Computed values

C18H42N4O4 (P-1) was studied in r2SCAN, where its r2SCAN gap without the coupling equals 6.08 eV.
Within r²SCAN+rVV10, K2YInCl6 (R3) is found to have a shear modulus of 4.2 GPa, a Young's modulus of 11.5 GPa, a Poisson ratio of 0.39, a density of 2.55 g/cm³, a hydrostatic bulk modulus of 14.0 GPa and a universal anisotropy index of 2.0.
Within r²SCAN+U, rhombohedral CoCdLi2F6 (R3) is found to have a hole mass (in the ab plane) of 49 m_e and a hole mass (along c) of 50 m_e.
monoclinic thallium(I) hydroxide (P2_1) was studied in HSE06, where its theoretical least direct gap equals 3.00 eV, its theoretical band gap with spin-orbit coupling equals 1.63 eV and its theoretical least direct gap with spin-orbit coupling equals 2.71 eV.
InF (Pbcm) was studied in r²SCAN+rVV10, where its mean Bader basin volume (In) equals 24.5 Å³ and its mean Bader basin volume (F) equals 13.1 Å³.
Within r²SCAN+rVV10, rhombohedral Sr2P2Se6 (R-3) is found to have a mean electron effective mass of 1.30 electron masses.
Within r2SCAN, orthorhombic PtNiCo14 (Amm2) is found to have a states at Fermi level with spin-orbit coupling of 0.80 per eV per atom and a cohesive energy with spin-orbit coupling of 4.65 eV/atom.
Within r2SCAN, Ba3Sr3Ca (C2/m) is found to have a net magnetic moment of 0.00 μB per atom.